DFT results

YInO3 (space group P63cm)
functional: DFT-r2SCAN
bulk modulus K: 158 GPa